DFT results

Rh$_3$Te$_8$ in P2$_1$2$_1$2, no. 18 was studied in r2SCAN meta-GGA, where its calculated VBM–CBM gap equals 0.00 eV.

Within r2SCAN meta-GGA, YbMnSiO$_5$ in P-1, no. 2 (remark: the magnetic order is undecided) is found to have a net spin moment of 0.07 μB/atom.

Within r2SCAN meta-GGA, GdSc$_3$O$_6$ in Ia-3, no. 206 (remark: the magnetic order is undecided) is found to have a maximum on-site magnetic moment of 6.83 μB, a magnetization of 0.64 T and an energy of the lowest non-ferromagnetic order relative to the ferromagnetic state of 0.0 meV per magnetic atom.

Within r2SCAN+rVV10, BaWC$_2$ in I4/mmm, no. 139 is found to have an average volume per atom of 19.8 Å^3/atom.

SnSi$_5$ in P3m1, no. 156 was studied in r2SCAN meta-GGA, where its net spin moment equals 0.00 μB/atom.

CuGaGeP3 in Pnnm was studied in r2SCAN+rVV10, where its net spin moment equals 0.00 μB/atom.

Cu$_2$TaO$_3$ in P2, no. 3 was studied in r2SCAN meta-GGA, where its calculated VBM–CBM gap equals 0.00 eV.

Within r2SCAN+rVV10, K$_2$SeI$_6$ in P2$_1$/c, no. 14 is found to have a bulk modulus B of 15 GPa.

Within r2SCAN+rVV10, La$_2$Th$_3$ in I4/mmm, no. 139 is found to have a net spin moment of 0.00 μB/atom.

Ba(VO)$_2$F$_8$·H$_2$O in Fdd2, no. 43 was studied in HSE06 hybrid DFT, where its average volume per atom equals 19.6 Å^3/atom.

Within r2SCAN+D4, C$_{20}$H$_2$O$_{10}$N$_{20}$Se$_{18}$ in P-1, no. 2 is found to have a shear modulus of 4 GPa.

Within HSE06 hybrid DFT, CrTi2O6 in P42/mnm is found to have a formation energy per atom of -2.72 eV atom⁻¹.

Within r2SCAN meta-GGA, Mn$_2$Al$_5$(0001) in P6$_3$/mmc, no. 194 is found to have an E$_{surf}$ of 1.62 J m-2.

Measurements on CoO (Fm-3m) find a formation enthalpy of -56.9 kcal/mol (298 K). zinc blende cobalt monoxide was studied in r2SCAN+U, where its formation energy per atom equals -1.23 eV atom⁻¹.

Within r2SCAN+rVV10, chalcopyrite lithium indium telluride is found to have a formation energy per atom of -0.75 eV atom⁻¹.

Within r2SCAN0, LiBePO$_2$F$_4$ in Fdd2, no. 43 is found to have an average volume per atom of 15.4 Å^3/atom.

Within r2SCAN meta-GGA, Mn$_2$Co in Imma, no. 74 is found to have a ρ of 7.43 g/cm³, an energy above the convex hull of competing phases of 120 meV atom⁻¹, an E$_{coh}$ per atom of 3.83 eV atom⁻¹ and an electronic DOS g(E$_F$) of 0.49 per eV per atom.

Within r2SCAN+rVV10, Ni$_3$RuSb$_3$ in Cmcm, no. 63 is found to have a net spin moment of 0.00 μB/atom.

Within r2SCANh, BaBi2O6 in Pmma is found to have a formation energy per atom of -1.31 eV atom⁻¹.

Ba$_3$Sn$_3$Bi$_4$ in P2/m, no. 10 was studied in r2SCAN meta-GGA, where its average volume per atom equals 38.5 Å^3/atom.

Within r2SCAN meta-GGA, VGe in Pm-3m, no. 221 is found to have a ρ of 6.84 g/cm³, an energy above the convex hull of competing phases of 201 meV atom⁻¹, an E$_{coh}$ per atom of 4.41 eV atom⁻¹ and an electronic DOS g(E$_F$) of 0.41 per eV per atom.

As measured, Cd0.75Hg0.25Te (alloy, F-43m) has an optical gap of 1.03 eV (film, electrodeposited, annealed at 300 C, optical absorption). HgCd3Te4 in P-43m was studied in HSE06 hybrid DFT, where its calculated smallest valence-to-conduction band separation at the same k-point equals 1.12 eV and its bandgap calculated with spin–orbit coupling (SOC) equals 0.82 eV.

CaZnSn$_2$ in R-3m, no. 166 was studied in r2SCAN meta-GGA, where its ρ equals 5.29 g/cm³, its energy above the convex hull of competing phases equals 69 meV atom⁻¹, its E$_{coh}$ per atom equals 2.89 eV atom⁻¹ and its electronic DOS g(E$_F$) equals 0.16 per eV per atom.

Within r2SCAN meta-GGA, Au$_2$RuO$_6$ in P-1, no. 2 is found to have a calculated VBM–CBM gap of 0.55 eV.